Simulation summary

Formula; Space group; System; Functional; Result
GaAlAsSb; P3m1; -; DFT-PBE; "a 4.236 angstrom; lattice constant c 6.958 angstrom"
LiF; Fm-3m; Na substituting for Li, 1 in 16; DFT-PBEsol; "a 4.052 angstrom; mean dopant-site bond length (CN = 6) 2.140 angstrom; change in average atomic volume 3.779 %"
BiTeF; P63mc; -; r2SCAN+D3(BJ); "a 4.161 angstrom; lattice constant c 10.80 angstrom"
BCT-OZn; -; N_O, 1 out of 16; DFT-PBEsol; "a 5.498 angstrom; lattice constant c 3.257 angstrom; mean dopant-site bond length (CN = 4) 1.928 angstrom; change in average atomic volume -0.188 %"